According to EV93, a (11-20) slab of Al2AsIn2Sb3 [P3m1, no. 156] (4.4 Å thick film) has an electron affinity of 3.20 eV.
According to HSE12, the (11-20) surface of Cs2AgAuTe2 [P-6m2] (7.1 Å film) has an electron affinity of 2.14 eV.
At the LDA level, the (100) surface of AgCl [P42/mnm] (10.6 Å film) shows an electron affinity of 5.19 eV. Measurements on AgCl (Fm-3m) find an electron affinity of 3 eV.
At the LDA level, the (001) surface of AgSbS2 [P2/c] (10.8 Å film) shows an electron affinity of 4.34 eV.
According to HISS, a (100) slab of Gd2S3-type O3Sc2 [Pnma, no. 62] (8.4 Å thick film) has an electron affinity of 2.82 eV.
According to r2SCAN+D3(BJ)-ATM, a two-dimensional crystal of MoSSe [Pmmn, no. 59] (2-layer) has an electron affinity of 4.23 eV.
According to MGGAC, the (010) surface of LiMgInO3 [Imm2] (10.7 Å film) has an electron affinity of 2.56 eV.
At the r2SCAN level, a (110) film of RbK4F5 (about 11 Å thick ({321} on the underlying cubic axes)) shows an electron affinity of 0.58 eV.